DFT results

cubic double perovskite Ba2BiTaO6, +3% [111] uniaxial strain by r2SCAN meta-GGA => volume 16.1 Å³ per atom
Sn3C3Si2 (P3m1) by DFT (PBE) => volume 17.5 Å³ per atom
Ti (P6/mmm), external pressure of 6 GPa by DFT (PBE) => change in volume -4.801 %
MnAu (R-3m) by DFT (PBEsol) (remark: not the ground state) => mean Fermi velocity 5.156 10⁵ m/s, largest spin moment on one atom 3.624 μB; vs lab value: MnAu (body-centred tetragonal, c/a < 1, P4/mmm): ordered moment 4.2 μB (for Mn)